DFT-LDA predicts that ordered Zn0.8Hg0.2Se0.2Te0.8 (I4mm) has a density of states within about 0.2 eV of the Fermi level of 0.264 states/eV per atom.
r²SCAN+rVV10 gives Ge2Se3 (R-3) a density of states within about 0.2 eV of the Fermi level of 0.571 states/eV per atom.
DFT-LDA gives ordered Zr0.5Ti0.5S0.5Se1.5 (Pm) (under uniaxial strain of +0.5% in the [001] direction) a density of states within about 0.2 eV of the Fermi level of 0.157 states/eV per atom.
GGA-PBEsol gives Ga2Au2Sr (P4/nmm) (at p = 3 GPa) a density of states within about 0.2 eV of the Fermi level of 0.428 states/eV per atom.
r²SCAN+rVV10 predicts that Ga2AlN2P (P3m1) (at 20 GPa) has a density of states within about 0.2 eV of the Fermi level of 0.093 states/eV per atom.
MVS predicts that hexagonal tantalum diboride has a density of states within about 0.2 eV of the Fermi level of 0.353 states/eV per atom and a mean Fermi velocity of 8.449 10⁵ m/s.
GGA-PBEsol gives Ni3CoZr2Ge3 (Amm2) a density of states within about 0.2 eV of the Fermi level of 0.665 states/eV per atom.
GGA-PBEsol gives W2Ir3Ni3 (P-6m2) a density of states within about 0.2 eV of the Fermi level of 0.763 states/eV per atom.